| compound | symmetry | case | theory | remark | formation energy [eV] |
|---|---|---|---|---|---|
| Rb2LaBiSe4 | P2/m | neutral Bi-on-La antisite, 32-atom cell, from the pure elements | r2SCAN+D3(BJ) | - | 4.69 |
| tetragonal Fe2NNiZn | P4/mmm, No. 123 | neutral Ni-site vacancy (V_Ni), 30 atoms per supercell, pure elements as reference | HSE06 | doubtful: it includes the strain energy of another functional's geometry | 1.29 |
| cubic Ba4LaO12Sn3 | Im-3m, No. 229 | neutral Ba-site vacancy (V_Ba), 40 atoms per supercell, pure elements as reference | SevenNet-0 (machine-learned potential) | - | 8.38 |
| hexagonal AsLi3 | P6_3/mmc, No. 194 | neutral As-site vacancy (V_As), As-rich case, periodic cell with 24 atoms | HSE06 | doubtful: it includes the strain energy of another functional's geometry | 4.04 |
| orthorhombic HfO8Si2Ti | Immm, No. 71 | neutral Si-on-Ti antisite (Si_Ti), 48 atoms per supercell, pure elements as reference | MACE-MPA-0 (machine-learned potential) | - | 1.73 |
| tetragonal BaP2Pd4Sn | P4/mmm, No. 123 | neutral Pd-on-Sn antisite (Pd_Sn), 32 atoms per supercell, pure elements as reference | HSE06 | doubtful: it includes the strain energy of another functional's geometry | 1.66 |
| monoclinic Ag7Ba3Pd2 | C2/m, No. 12 | neutral Pd-site vacancy (V_Pd), 36 atoms per supercell, pure elements as reference | HSE06 | doubtful: it includes the strain energy of another functional's geometry | 0.94 |
| hexagonal Al3TiZr2 | P6_3/mmc, No. 194 | neutral Zr-on-Ti antisite (Zr_Ti), 36 atoms per supercell, pure elements as reference | HSE06 | doubtful: it includes the strain energy of another functional's geometry | 0.52 |
| tetragonal C2SiTa | P-4m2, No. 115 | neutral Si-site vacancy (V_Si), 32 atoms per supercell, pure elements as reference | r2SCAN-L | doubtful: it includes the strain energy of another functional's geometry | 4.75 |
| trigonal AlCu2Ni3 | P-3, No. 147 | neutral Al-site vacancy (V_Al), 36 atoms per supercell, pure elements as reference | PET-OMat-S (machine-learned potential) | - | 3.39 |
| RbLaS2 | R-3m | neutral La vacancy, 28-atom cell, from the pure elements | HSE06 | doubtful: it includes the strain energy of another functional's geometry | 11.26 |
| Ag2SnSb | P21/m | neutral Sn-on-Ag antisite (site 1 of 2), 32-atom cell, from the pure elements | r2SCAN | - | 0.48 |
| monoclinic Al2GaIn3Sb6 | P2, No. 3 | neutral In-site vacancy (V_In) (site 1 of 2), 24 atoms per supercell, pure elements as reference | PET-OMAD-S (machine-learned potential) | - | 2.25 |
| Pt2AuCu9 | P4/mmm | neutral Cu-on-Au antisite, 48-atom cell, from the pure elements | HSE06 | doubtful: it includes the strain energy of another functional's geometry | 0.29 |
| In3Ga2Al2As7 | I-4m2 | neutral Al vacancy, 28-atom cell, from the pure elements | vdW-DF-cx | doubtful: it includes the strain energy of another functional's geometry | 3.34 |
| monoclinic Ge2O8SiSn | P2/m, No. 10 | neutral Ge-site vacancy (V_Ge), 48 atoms per supercell, pure elements as reference | r2SCAN+rVV10 | doubtful: it includes the strain energy of another functional's geometry | 12.31 |